Computed values

With r²SCAN+SOC, we obtain for the (100) facet of CaAg₃In (I4mm, no. 107) (10.3 Å thick) a calculated band-gap energy of 0.00 eV.

Calculations on a two-dimensional structure of In₂SiS₂Se (P1̄, no. 2) (2-layer slab) with hybrid DFT (HSE06) yield an EA of 2.78 eV.